formula, symmetry, theory, isochoric specific heat at 298 K [J/(g K)]
LuCuO2, R-3m, DFT (r2SCAN), 0.300
Na3SmBr6, R-3, r2SCAN+rVV10, 0.347
Be2 O4 Si1, R-3, DFT (r2SCAN), 0.856
ilmenite-type ZnTiO3, R-3, DFT (r2SCAN), 0.590
Rb2CdCl2F2, I4/mmm, r2SCAN+rVV10, 0.423
La3 S6 Y1, R-3, r2SCAN+rVV10, 0.333
CaNbF6, C2/m, DFT (r2SCAN), 0.701
B1 Rb3 S3, P21/c, r2SCAN+rVV10, 0.422
Cu1 Mn2 O8 P2, P-1, r2SCAN+U, 0.606
F6 Ir1 Ru1, R-3, DFT (r2SCAN), 0.393
B4 Ce1 Cl1 H2 O8, Cc, r2SCAN+U, 0.613
Cs2 Ni1 O2, I4/mmm, r2SCAN+U+rVV10, 0.310
Cu1 Ge4 O12 Tb2, P-1, DFT (r2SCAN), 0.405
Al1 Ga1 Mg1 Se2 Te2, C2, r2SCAN+rVV10, 0.304
AgIn5S8, P-42m, r2SCAN+rVV10, 0.340
Ag1 Au1 Cl4, C2/c, r2SCAN+rVV10, 0.314
Cu2 Sc1 Te4 Y1, P2/m, r2SCAN+rVV10, 0.250
Ba1 Cd1 F1 Sb1, P4/nmm, r2SCAN+rVV10, 0.246
orthorhombic-I ZrO2, Pbca, DFT (r2SCAN), 0.458
Co2 Cs3 F9, C2/c, r2SCAN+U, 0.449
CdAs2, Pna21, r2SCAN+rVV10, 0.270
As1 Bi1 O3, P21/c, r2SCAN+rVV10, 0.299
As1 Be1 P1 Si1, Cc, DFT (r2SCAN), 0.545
Ca1 Mn1 O1 S1, Cmc21, DFT (r2SCAN), 0.607